DFT results

monoclinic ZrO2 [P21/c], Ca on Zr's site next to F on O's site, charge 0, spin 1/2, on the O site with 3 Zr at a mean 2.09 Å, about C1 symmetry, nucleus: Zr with 7 O at 2.05 to 2.27 Å, 3.24 Å from the atom with the most spin / HSE06 (remark: this charge is never the stable one) / ⁹¹Zr quadrupole coupling constant C$_Q$ -23.9 MHz / quadrupolar asymmetry parameter η$_Q$ 0.17 / spin density integrated over the atom's Voronoi cell -0.003 electrons / s-projected spin magnetization within the atom's PAW sphere -0.001 electrons / d-orbital spin population in the atom's PAW sphere -0.002 electrons
copper dialuminide (CuAl$_2$) [#140], vacancy-assisted Ir migration, Ir substituting for Al together with an Al vacancy as the initial state, whose lowest-energy solute-vacancy complex places Ir on an Cu site / optB86b-vdW on r2SCAN geometries (remark: not checked against measurements; a lower, disordered structure isn't counted; activation energies built on it missed their lab check) / migration barrier in all three dimensions 1.09 eV / E$_{saddle}$,max (solute hops) − E$_{min}$ (solute–vacancy pair) 1.09 eV
alpha-gallium mononitride, Fe$_{Ga}$-Si$_{Ga}$, charge 0, C1 symmetry, local vibrational mode: the 6th highest of 8, in a phonon gap / r²SCAN (remark: its lab check passed, but had no case like this) / Δω$_{harm}$ (²⁸Si→³⁰Si at defect Si) -5.8 cm^-1
an O vacancy near the interface of orthorhombic Hf0.5Zr0.5O2(100) on amorphous Al2O3, 5.1 Å into the amorphous Al2O3 from interface 2, at a site bonded to 3 Al / r²SCAN (remark: one site in one model; a metastable level in HSE06; the same calculation in HSE06 missed its lab check) / trap level E$_t$(+1/0) referenced to E$_V$ of orthorhombic Hf$_{0.5}$Zr$_{0.5}$O$_2$ 2.47 eV
(101)-oriented alpha-cristobalite SiO$_2$ with 4.9 Q3 Si-OH surface sites per nm², band of the wag of CH2 bonded to C and O (the higher in wavenumber of 2 such; one mode per cell) at the reacting site after the step O-HfCl3* + glycol → O-HfCl2(OCH2CH2OH)* + HCl (earlier: HfCl4 binds at O-H and loses Cl as HCl), simulation cell of 1.6 nm² / rev-vdW-DF2 (remark: such values missed their lab check in r2SCAN+rVV10; the product may have lower forms) / harm. freq. 1375 cm^-1
gas-phase reaction Hf(CH$_3$O)I$_3$ + CH$_3$OH → Hf(CH$_3$O)$_2$I$_2$ + HI / transition-state theory with Eckart tunneling on ωB97M-V//ωB97X-D3(BJ) (remark: this method missed its lab check on rates) / log10(k$_∞$/cm³ molecule⁻¹ s⁻¹) at 100 °C -15.0 / log10(k$_∞$/cm³ molecule⁻¹ s⁻¹) at 200 °C -14.8 / log10(k$_∞$/cm³ molecule⁻¹ s⁻¹) at 300 °C -14.7 / log10(k$_∞$/cm³ molecule⁻¹ s⁻¹) at 400 °C -14.5
a-InGaZnO (In:Ga:Zn = 3:2:1), In atom (bonded to 6 O at 2.08 to 2.47 Å), pristine structure from quench run 7 / r²SCAN (remark: such values missed their lab check, which had only other elements; a learned potential made the glass) / indium-115 quadrupolar coupling C_Q 229 MHz / η$_Q$ 0.51
amorphous InGaZnO$_4$ quenched at 3 K/ps, Ga atom (bonded to 5 O; 2.48 Å from the defect) at interstitial H (charge +1; as a hydroxyl; nearest metals Ga at 2.5 Å, In at 2.7 Å, Ga at 2.9 Å, In at 3.1 Å and Zn at 3.1 Å) / r²SCAN (remark: not checked against measurements; a learned potential made the glass; without the cell's charged background, about 0.2 eV higher per unit of positive charge; with the core hole its sign may differ) / initial-state contribution to the Ga 1s binding energy shift from the average over Ga atoms in the defect-free film 0.46 eV / initial-state gallium 1s core-electron binding energy minus that of the same atom without the defect 0.38 eV